DFT results

HSE06 on r²SCAN geometries predicts that an O atom (bonded to 3 In; 3.96 Å from the defect) at interstitial H (charge -1; as a hydroxyl; nearest metals Zn at 2.3 Å, Ga at 2.3 Å, In at 2.6 Å, Ga at 2.7 Å and Ga at 3.2 Å) in amorphous InGaZnO4 (remark: such values missed their lab check; a learned potential made the glass; it may ionize in a larger cell; metals trap two of the electrons, and in HSE06 such forms are almost never as stable as charge +1; includes a lasting rearrangement of the glass; the sign means little, as η is near 1) has a quadrupole coupling C_Q of ¹⁷O of 4.89 MHz.